Calculations on a freestanding 0.74 nm (10-11) film of hexagonal VSi2 [P6_222] (16-layer slab, Si-terminated on both sides, outermost Si–Si interlayer spacing 0.60 Å before relaxation, transport along [11-2-3] at 300 K) with DFT-r2SCAN (remark: not checked against measurements; magnetic here, unlike the bulk, perhaps spuriously; functionals differ widely on its moments) yield a ballistic conductance per unit width at E − E_F = -0.2 eV of 2.83 G₀/nm, a ballistic conductance per unit width at E − E_F = -0.1 eV of 2.44 G₀/nm, a ballistic conductance per unit width at E − E_F = +0.1 eV of 2.42 G₀/nm and a ballistic conductance per unit width at E − E_F = +0.2 eV of 2.60 G₀/nm. Calculations on TaCl4 on Al3Ta(110) with Al termination and an I precoverage of 4.3 per nm² (A = 1.4 nm²) with rev-vdW-DF2 (remark: the layer rearranges into a higher form than its reference, and a lower one may exist; an adsorbed state may be short-lived) yield a shortest Ta-Ta bond length at the adsorbate/surface interface of 2.76 Å, a minimum bond length from adsorbed-species tantalum to surface aluminum of 2.97 Å, a minimum bond length from adsorbed-species chlorine to surface aluminum of 2.32 Å and a longest Ta–Cl bond in the adsorbed species of 2.54 Å. Calculations on a single Co adatom on Rh(111) with a quarter monolayer of Cl with RPBE (remark: not checked against measurements; the added element's arrangement is assumed) yield a lowest hopping diffusion barrier of 0.459 eV. With RPBE//r²SCAN+rVV10, we obtain for the reaction Ba* + 2 F* + 2 C2H6(g) → Ba vacancy + Ba(C2H5)2(g) + 2 HF(g) at a top Ba atom (originally bonded to 7 F) on BaF2(111) slab (cell area 1.48 nm²) (remark: r2SCAN+rVV10 missed its lab check on which materials etch) a total reaction energy per atom removed of 10.13 eV. Calculations on the complex formation equilibrium [Ce(H2O)8]³⁺ + C6H15NO3 ⇄ [Ce(C6H15NO3)(H2O)5]³⁺ + 3 H2O in aqueous medium (ligand, in any protonation state: triethanolamine) with r²SCAN-D4/SMD//B3LYP-D4 with 12 explicit outer waters (remark: the same calculation in ωB97M-V/SMD missed its lab check; the method's mean absolute error on like measurements is 2.9 log units; Ce's f orbital was held fixed, which can move it by several kJ/mol) yield a log₁₀ K_bind (25 °C) of 5.1. Calculations on the band of the bend of OH bonded to two Zn (one mode per cell) at the reacting site before the step O-H* + AlMe3 → O-AlMe2* + CH4 on a-InGaZnO4 surface at a coverage of 6.9 OH/nm² (simulation cell of 1.2 nm²) with DFT-PBEsol (remark: not checked against measurements; one small patch, and a learned potential made the glass) yield a surface-normal component of the infrared intensity per cell of 0.9 km/mol. With harmonic transition-state theory on rev-vdW-DF2, we obtain for oxygen loss from adsorbed CH3CH(CH)O (CH3CH(CH)O* → CH3CHCH* + O*) on the Si/Ti-terminated C54-TiSi2(131) slab with bulk axes a < b < c (remark: this method missed its lab check on barriers) a log10(k_f/s⁻¹) at 200 °C of 6.3, a log10(k_f/s⁻¹) at 300 °C of 7.6, a log10(k_f/s⁻¹) at 400 °C of 8.4 and a log10 of the reverse rate constant in s⁻¹ at 300 °C, per site at unit coverages of -5.0. With RPBE, we obtain for Si diffusion along the Σ7 (321)[-111] symmetric tilt grain boundary in bcc W (remark: the same calculation in r2SCAN missed its lab check) an E_m(Si_W–V_W) along [-111] of 1.87 eV, an E_m(Si_W–V_W) along [1-45] of 2.84 eV, an activation energy for migration of the Si interstitial or interstitialcy along [-111] of 0.36 eV and an activation energy for migration of the Si interstitial or interstitialcy along [1-45] of 3.93 eV. With rev-vdW-DF2//r²SCAN+rVV10, we obtain for a neutral Si atom on In's site in clean InAs (110) (surface supercell of 1.57 nm²) (remark: r2SCAN+rVV10 missed its lab check; may include the trapping of the dopant's carrier) an energy change on moving the atom from the sixth layer to the top layer of -0.17 eV, a segregation energy, 6th atomic layer → 2nd atomic layer (negative = favourable) of -0.14 eV, a segregation energy from the 6th to the 3rd atomic layer, negative if favorable of -0.06 eV and an E(layer 4) − E(layer 6) of -0.03 eV. Calculations on SiH3SiHSiH3 adsorbed on Ru/Si-terminated CsCl-type RuSi(110) precovered with 2.1 tmm per nm² (0.97 nm² cell, tmm: trimethylenemethane) with rev-vdW-DF2 (remark: the surface itself rearranges; a bond is so stretched that an adsorbate may be little more than its pieces; the layer rearranges into a higher form than its reference, and a lower one may exist) yield a shortest Si-Si bond length at the adsorbate/surface interface of 2.45 Å, a minimum bond length from adsorbed-species silicon to surface ruthenium of 2.38 Å, a minimum bond length from adsorbed-species hydrogen to surface ruthenium of 1.66 Å, a longest Si–H bond in the adsorbed species of 1.89 Å and a length of the Si–Si bond in the adsorbed state of 2.46 Å. Calculations on adsorbed CH3Cl → adsorbed CH3 + adsorbed Cl on θ-CuAl2(101) with Al/Cu termination with rev-vdW-DF2 (remark: this method missed its lab check) yield an energy barrier for the surface reaction from the adsorbed initial state of 0.60 eV and an apparent activation barrier, referenced to the gas-phase reactant of 0.31 eV. Calculations on the gas-phase protolysis Ni(EtCp)2 + HI → Ni(EtCp)I + EtCpH (EtCpH: 1-ethylcyclopentadiene) with PBE0-D3(BJ)//ωB97X-D3(BJ) (remark: the same calculation in ωB97M-V missed its lab check on activation energies) yield a 298 K activation enthalpy for the triplet channel measured from the separated-reactant asymptote of 28.6 kJ mol⁻¹.